Computed values

ωB97M-V/SMD//B3LYP-D4 with no outer waters predicts that aqueous [Ru(C6H6O7)(H2O)4]⁺ (octahedral, doublet, ligand bound by 1 alcohol O and 1 carboxyl O, protonated at carboxyl O ×2; ligand, in any protonation state: citrate) has an intrinsic atomic orbital partial charge on ruthenium of 1.32 e, an intrinsic atomic orbital charge on the citrate ligand of -0.99 e, a mean IAO partial charge on the H₂O ligands of 0.17 e, a most positive H atomic charge (IAO) of 0.445 e and a N_α − N_β on Ru of 0.86.
ωB97M-V/SMD//B3LYP-D4 with no outer waters predicts that aqueous [RuBr(H2O)5]²⁺ (octahedral, doublet) has an intrinsic atomic orbital partial charge on ruthenium of 1.30 e, a Knizia IAO charge on the ligated Br atom of -0.47 e, a mean IAO partial charge on the H₂O ligands of 0.23 e, a most positive H atomic charge (IAO) of 0.456 e and a N_α − N_β on Ru of 0.91.
ωB97M-V/SMD//B3LYP-D4 with no outer waters predicts that the [Ru(C₂H₂N₃)(H₂O)₅]⁺ cation in water (octahedral, singlet, ligand bound by 1 ring N; ligand, in any protonation state: 1,2,4-triazole) has an intrinsic atomic orbital partial charge on ruthenium of 0.88 e, an intrinsic atomic orbital charge on the 1,2,4-triazole ligand of -0.62 e, a mean IAO partial charge on the H₂O ligands of 0.15 e and a most positive H atomic charge (IAO) of 0.434 e.
ωB97M-V/SMD//B3LYP-D4 with no outer waters predicts that [RuF₂(H₂O)₄] dissolved in water (singlet octahedral complex) has an intrinsic atomic orbital partial charge on ruthenium of 0.97 e, an IAO charge per coordinated F (avg.) of -0.77 e, a mean IAO partial charge on the H₂O ligands of 0.14 e and a most positive H atomic charge (IAO) of 0.431 e.
ωB97M-V/SMD//B3LYP-D4 with no outer waters predicts that the aqueous species Ru(C₂H₃N₃)(OH)(H₂O)₄²⁺ (octahedral, doublet, ligand bound by 1 ring N, protonated at ring N; ligand, in any protonation state: 1,2,3-triazole) has an intrinsic atomic orbital partial charge on ruthenium of 1.31 e, an intrinsic atomic orbital charge on the 1,2,3-triazole ligand of 0.31 e, a mean IAO partial charge on the H₂O ligands of 0.21 e, an IAO fragment charge of the hydroxido ligand of -0.44 e, a most positive H atomic charge (IAO) of 0.451 e and a N_α − N_β on Ru of 0.85.
ωB97M-V/SMD//B3LYP-D4 with no outer waters gives the aqueous species RuF(H₂O)₅²⁺ (octahedral, S = 1/2) an intrinsic atomic orbital partial charge on ruthenium of 1.47 e, a Knizia IAO charge on the ligated F atom of -0.62 e, a mean IAO partial charge on the H₂O ligands of 0.23 e, a most positive H atomic charge (IAO) of 0.455 e and a N_α − N_β on Ru of 0.90.
ωB97M-V/SMD//B3LYP-D4 with no outer waters gives [RuF₂(OH)₂(H₂O)₂]⁻(aq) (octahedral, S = 1/2) an intrinsic atomic orbital partial charge on ruthenium of 1.40 e, an IAO charge per coordinated F (avg.) of -0.73 e, a mean IAO partial charge on the H₂O ligands of 0.17 e, an average intrinsic atomic orbital (IAO) charge per OH ligand of -0.64 e, a most positive H atomic charge (IAO) of 0.434 e and a N_α − N_β on Ru of 0.87.
ωB97M-V/SMD//B3LYP-D4 with no outer waters gives the aqueous species Ru(C₂H₃N₃)(H₂O)₅²⁺ (octahedral, singlet, ligand bound by 1 ring N, protonated at ring N; ligand, in any protonation state: 1,2,4-triazole) an intrinsic atomic orbital partial charge on ruthenium of 0.90 e, an intrinsic atomic orbital charge on the 1,2,4-triazole ligand of 0.30 e, a mean IAO partial charge on the H₂O ligands of 0.16 e and a most positive H atomic charge (IAO) of 0.436 e.
ωB97M-V/SMD//B3LYP-D4 with no outer waters predicts that aqueous [RuF3(OH)2(H2O)]²⁻ (octahedral, doublet) has an intrinsic atomic orbital partial charge on ruthenium of 1.41 e, an IAO charge per coordinated F (avg.) of -0.77 e, a net IAO charge on the coordinated water molecule of 0.15 e, an average intrinsic atomic orbital (IAO) charge per OH ligand of -0.63 e, a most positive H atomic charge (IAO) of 0.432 e and a N_α − N_β on Ru of 0.88.
ωB97M-V/SMD//B3LYP-D4 with no outer waters predicts that aqueous [RuOF3(OH)(H2O)] (distorted octahedral, singlet) has an intrinsic atomic orbital partial charge on ruthenium of 2.02 e, an IAO charge per coordinated F (avg.) of -0.56 e, a q_IAO(O_oxo) of -0.21 e, a net IAO charge on the coordinated water molecule of 0.13 e, an IAO fragment charge of the hydroxido ligand of -0.26 e and a most positive H atomic charge (IAO) of 0.436 e.
ωB97M-V/SMD//B3LYP-D4 with no outer waters predicts that the [Ru(NH₂OH)(OH)(H₂O)₄]⁺ cation in water (octahedral, singlet, ligand bound by 1 amine N, protonated at O on N; ligand, in any protonation state: hydroxylamine) has an intrinsic atomic orbital partial charge on ruthenium of 0.86 e, an intrinsic atomic orbital (IAO) charge of the NH₂OH ligand of 0.11 e, a mean IAO partial charge on the H₂O ligands of 0.15 e, an IAO fragment charge of the hydroxido ligand of -0.59 e and a most positive H atomic charge (IAO) of 0.434 e.
ωB97M-V/SMD//B3LYP-D4 with no outer waters gives aqueous [Ru(HO2)(H2O)5]²⁺ (octahedral, doublet, ligand bound by 1 O, protonated at O; ligand, in any protonation state: peroxide) an intrinsic atomic orbital partial charge on ruthenium of 1.35 e, an intrinsic atomic orbital (IAO) charge of the HO₂ ligand of -0.39 e, a mean IAO partial charge on the H₂O ligands of 0.21 e, a most positive H atomic charge (IAO) of 0.451 e and a N_α − N_β on Ru of 0.81.
ωB97M-V/SMD//B3LYP-D4 with no outer waters predicts that the [Ru(NO₃)₂(H₂O)₄]⁺ cation in water (octahedral, doublet, ligand bound by 2 O; ligand, in any protonation state: nitrate) has an intrinsic atomic orbital partial charge on ruthenium of 1.39 e, a mean q_IAO per NO₃ ligand of -0.62 e, a mean IAO partial charge on the H₂O ligands of 0.21 e, a most positive H atomic charge (IAO) of 0.456 e and a N_α − N_β on Ru of 0.90.
ωB97M-V/SMD//B3LYP-D4 with no outer waters gives the aqueous species Ru(NH₂OH)₃(H₂O)₃³⁺ (octahedral, doublet, ligand bound by 2 O on N and 1 amine N, protonated at O on N and amine N ×2; ligand, in any protonation state: hydroxylamine) an intrinsic atomic orbital partial charge on ruthenium of 1.29 e, a mean q_IAO per NH₂OH ligand of 0.37 e, a mean IAO partial charge on the H₂O ligands of 0.20 e, a most positive H atomic charge (IAO) of 0.449 e and a N_α − N_β on Ru of 0.87.
ωB97M-V/SMD//B3LYP-D4 with no outer waters predicts that [Ru(C₂H₅O₇P₂)(OH)(H₂O)₃]⁻(aq) (octahedral, doublet, ligand bound by 2 phosphoryl O, protonated at alcohol O and phosphoryl O; ligand, in any protonation state: 1-hydroxyethane-1,1-diphosphonate) has an intrinsic atomic orbital partial charge on ruthenium of 1.32 e, an intrinsic atomic orbital charge on the 1-hydroxyethane-1,1-diphosphonate ligand of -2.20 e, a mean IAO partial charge on the H₂O ligands of 0.13 e, an IAO fragment charge of the hydroxido ligand of -0.52 e, a most positive H atomic charge (IAO) of 0.444 e and a N_α − N_β on Ru of 0.86.
ωB97M-V/SMD//B3LYP-D4 with no outer waters predicts that [RuO₃(OH)(H₂O)]⁻(aq) (trigonal bipyramidal, triplet) has an intrinsic atomic orbital partial charge on ruthenium of 1.79 e, an average oxo ligand charge (IAO) of -0.80 e, a net IAO charge on the coordinated water molecule of 0.13 e, an IAO fragment charge of the hydroxido ligand of -0.53 e, a most positive H atomic charge (IAO) of 0.432 e and a N_α − N_β on Ru of 1.06.
ωB97M-V/SMD//B3LYP-D4 with no outer waters gives aqueous [Ru(C2F3O2)(H2O)5]²⁺ (octahedral, doublet, ligand bound by 1 carboxyl O; ligand, in any protonation state: trifluoroacetate) an intrinsic atomic orbital partial charge on ruthenium of 1.43 e, an intrinsic atomic orbital charge on the trifluoroacetate ligand of -0.58 e, a mean IAO partial charge on the H₂O ligands of 0.23 e, a most positive H atomic charge (IAO) of 0.457 e and a N_α − N_β on Ru of 0.92.
ωB97M-V/SMD//B3LYP-D4 with no outer waters predicts that the aqueous species Ru(NH₃)₃(H₂O)₃³⁺ (octahedral, S = 1/2) has an intrinsic atomic orbital partial charge on ruthenium of 1.33 e, an avg. IAO charge per bound NH3 of 0.34 e, a mean IAO partial charge on the H₂O ligands of 0.21 e, a most positive H atomic charge (IAO) of 0.452 e and a N_α − N_β on Ru of 0.99.